First-principles data

## substitutional ruthenium on an tantalum site in a-Ta50Si20N30, average over sites
r2SCAN results
remark: not checked against measurements; a learned potential made the glass; sites were chosen for an easy hop of the host's atom
defect-pair binding energy with a neighbouring V_Ta (positive: attractive, negative: repulsive): -0.07 eV
activation barrier for a jump into an adjacent vacant Ta site: 1.35 eV
difference in vacancy-mediated diffusion activation energy from Ta self-diffusion, taken as barrier difference less vacancy binding energy: -0.33 eV

## substitutional silver on an tantalum site in a-Ta4N5, average over sites
RPBE on r²SCAN geometries results
remark: not checked against measurements; a learned potential made the glass; some hops differ from the host atom's; sites were chosen for an easy hop of the host's atom
defect-pair binding energy with a neighbouring V_Ta (positive: attractive, negative: repulsive): -0.25 eV

## substitutional magnesium on an tantalum site in a-Cu50Ta50, average over sites
PBEsol on r²SCAN geometries results
remark: not checked against measurements; a learned potential made the glass; only 1 site gave a value; sites were chosen for an easy hop of the host's atom
defect-pair binding energy with a neighbouring V_Ta (positive: attractive, negative: repulsive): 0.75 eV
activation barrier for a jump into an adjacent vacant Ta site: 0.09 eV

## substitutional lithium on an tantalum site in a-Ru50Ta50, average over sites
r2SCAN results
remark: not checked against measurements; a learned potential made the glass; only 2 sites gave a value; sites were chosen for an easy hop of the host's atom
defect-pair binding energy with a neighbouring V_Ta (positive: attractive, negative: repulsive): 0.00 eV
activation barrier for a jump into an adjacent vacant Ta site: 0.12 eV

## substitutional iridium on an tantalum site in a-Ru37Ta37N26, average over sites
PBEsol on r²SCAN geometries results
remark: not checked against measurements; a learned potential made the glass; some hops differ from the host atom's; only 2 sites gave a value; sites were chosen for an easy hop of the host's atom
defect-pair binding energy with a neighbouring V_Ta (positive: attractive, negative: repulsive): -0.33 eV
difference in vacancy-mediated diffusion activation energy from Ta self-diffusion, taken as barrier difference less vacancy binding energy: -0.57 eV

## substitutional sodium on an tantalum site in a-Ta75Si25, average over sites
r2SCAN results
remark: not checked against measurements; a learned potential made the glass; only 1 site gave a value; sites were chosen for an easy hop of the host's atom
defect-pair binding energy with a neighbouring V_Ta (positive: attractive, negative: repulsive): 0.51 eV
activation barrier for a jump into an adjacent vacant Ta site: 0.14 eV
difference in vacancy-mediated diffusion activation energy from Ta self-diffusion, taken as barrier difference less vacancy binding energy: -1.20 eV

## substitutional rhodium on an tantalum site in a-Ir45Ta55, average over sites
PBEsol on r²SCAN geometries results
remark: not checked against measurements; a learned potential made the glass; only 2 sites gave a value; sites were chosen for an easy hop of the host's atom
defect-pair binding energy with a neighbouring V_Ta (positive: attractive, negative: repulsive): -0.74 eV
activation barrier for a jump into an adjacent vacant Ta site: 0.51 eV

## substitutional molybdenum on an tantalum site in a-Ta4N, average over sites
RPBE on r²SCAN geometries results
remark: not checked against measurements; a learned potential made the glass; some hops differ from the host atom's; sites were chosen for an easy hop of the host's atom
defect-pair binding energy with a neighbouring V_Ta (positive: attractive, negative: repulsive): -0.14 eV
difference in vacancy-mediated diffusion activation energy from Ta self-diffusion, taken as barrier difference less vacancy binding energy: 0.40 eV